First-principles data

indium dopant replacing germanium at site 3 of atomic plane 2 (coordinated by 2 Ge and 2 Si) at the interface between Si0.5Ge0.5 and amorphous Ti0.50(Si,Ge)0.50, sample 3; r2SCAN (unrelaxed, spin orbit: False); segregation energy with respect to a bulk site -0.644 eV; Φ_Bn shift 0.224 eV